Computed values

Ti4CN2 (Cmmm) was studied in r2SCAN, where its mass density equals 4.99 g/cm³, its ΔE vs. competing phases equals -1 meV per atom and its DOS(E_F) equals 0.33 per eV per atom.
MoON (I41md) was studied in a learned potential, harmonic, on a structure that the potential relaxed and DFT didn't, where its wavenumber of the lowest-lying q = 0 optical phonon computed with an ML potential (negative for an unstable mode) equals 148 cm^-1, its highest zone-centre mode wavenumber from an ML force field neglecting LO/TO splitting equals 725 cm^-1, its minimum phonon frequency over cell-doubling q-points with a machine-learned interatomic potential (negative values denote imaginary frequencies) equals 68 cm^-1, its frequency of the most unstable phonon mode with a machine-learned interatomic potential (negative, or 0 if all modes are stable) equals 0 cm^-1, its phonon ω_max (MLIP) equals 770 cm^-1 and its ⟨ω_ph⟩ (ML potential) equals 394 cm^-1.
Li2In3Ge3(101) surface (I-4m2) was studied in PBEsol, where its surface formation energy equals 0.72 J/m².
Within r²SCANh, Na2BiTi2NbO3F12 (Cc) is found to have a total magnetic moment per atom of 0.00 Bohr magnetons per atom.